DFT results

Within r²SCAN, NiAg<sub>2</sub>Sn<sub>4</sub> [C2/m] is found to have a formation energy from the elements of 0.01 eV per atom.
Within r²SCAN, Cd<sub>4</sub>ZnSe<sub>5</sub> [R-3m] is found to have a formation energy from the elements of -0.61 eV per atom.
Within r²SCAN, AgZn<sub>5</sub>Ga<sub>4</sub> [R-3m] is found to have a formation energy from the elements of 0.07 eV per atom.
Zr2SnSSe5 [P3m1] was studied in r2SCAN+D3(BJ), where its formation energy from the elements equals -1.25 eV per atom.
V<sub>3</sub>Ir<sub>3</sub>Ge<sub>2</sub>Si [P-62m] was studied in PET-OMat-S (machine-learned potential), where its formation energy from the elements equals -0.42 eV per atom.
Within GAM, SnVF5 [Immm] (spins ferromagnetic) (remark: doubtful: it includes the strain energy of another functional's geometry) is found to have a formation energy from the elements of -2.66 eV per atom.
Within r2SCAN+D3(BJ), YCuP<sub>2</sub>S<sub>6</sub> [P-31c] is found to have a formation energy from the elements of -0.88 eV per atom.
C14H14N4O6 [P-1] was studied in HSE06+D3(BJ), where its formation energy from the elements equals -0.39 eV per atom.
BiSc2NaO6 [No. 146] was studied in PBEsol, where its formation energy from the elements equals -2.40 eV per atom.
RbKHgSb [P-6m2] was studied in LAK (remark: doubtful: it includes the strain energy of another functional's geometry), where its formation energy from the elements equals -0.29 eV per atom.
Within vdW-DF3-opt2, In<sub>2</sub>PAs [P4/mmm] is found to have a formation energy from the elements of -0.02 eV per atom.
NbMoN<sub>2</sub> [Pmma] was studied in LDA (remark: doubtful: it includes the strain energy of another functional's geometry), where its formation energy from the elements equals -1.14 eV per atom.
V2MoO8 [Cmm2] was studied in PBEsol, where its formation energy from the elements equals -2.20 eV per atom.
Within r²SCAN, MgIrCuZn [Pmmm] is found to have a formation energy from the elements of -0.26 eV per atom.
Within RPA@r2SCAN, V<sub>2</sub>CrMo [P4/mmm] is found to have a formation energy from the elements of -0.06 eV per atom.
LaNi2Sb2 [I4/mmm] was studied in LDA, where its formation energy from the elements equals -0.70 eV per atom.
MgBe<sub>3</sub>Se<sub>4</sub> [P-43m] was studied in WC, where its formation energy from the elements equals -0.85 eV per atom.
Within rSCAN, Ca<sub>2</sub>TiO<sub>4</sub> [P4<sub>1</sub>22] (remark: doubtful: it includes the strain energy of another functional's geometry) is found to have a formation energy from the elements of -3.36 eV per atom.
Within PBEsol, HfZr<sub>3</sub>Zn<sub>2</sub>Al<sub>6</sub> [R3m] is found to have a formation energy from the elements of -0.51 eV per atom.
Within PBEsol, Nb<sub>3</sub>TaTi<sub>4</sub> [P4/mmm] is found to have a formation energy from the elements of 0.08 eV per atom.
Mn<sub>2</sub>CuGa [P4/mmm] was studied in RPA@PBEsol (remark: doubtful: it includes the strain energy of another functional's geometry), where its formation energy from the elements equals -0.07 eV per atom.
Within MACE-MPA-0 (machine-learned potential), Bi<sub>3</sub>O<sub>4</sub>I [P4/mmm] is found to have a formation energy from the elements of -1.33 eV per atom.
WRhCoCu [F-43m] was studied in HSE06 (remark: doubtful: it includes the strain energy of another functional's geometry), where its formation energy from the elements equals 0.04 eV per atom.
Within r²SCAN, HgZn4S2Te3 [R3m] is found to have a formation energy from the elements of -0.54 eV per atom.